First-principles data

At the DFT-r2SCAN level, an O vacancy with 2 N in place of 2 O beside it near the interface of amorphous Al2O3 on β-Ga2O3(-201) (β-Ga2O3, d = 1.1 Å from interface 1) (remark: one site in one model; shallow levels aren't counted; involves a charge at which two N have bonded as N2 or its anion; the defect moves or rebonds away from this site; includes a wider rearrangement of the stack; a broken-symmetry spin state) shows an equilibrium charge state for E_F at E_V of β-Ga2O3 of 6 e and a stable defect charge with Fermi energy at the conduction band bottom of β-Ga2O3 of -2 e.